Computed values

r²SCAN gives FeMnNb₂ (space group Fm3̄m) a unscreened plasma energy of free electrons of 4.03 eV, a lowest plasmon of 21.03 eV, a sunlight absorbed by an opaque piece of 38 %, a daylight through a 10 nm film of 12 % and a mean interband ε2 from 800 to 2500 nm of 46.
r²SCAN predicts that La3RhAg2 (space group Cmmm) has a unscreened plasma energy of free electrons of 3.52 eV, a least unscreened plasma energy over polarisations of 3.16 eV, a lowest plasmon of 10.85 eV, a sunlight absorbed by an opaque piece of 43 %, a daylight through a 10 nm film of 25 % and a width of hyperbolic range of 0.00 eV.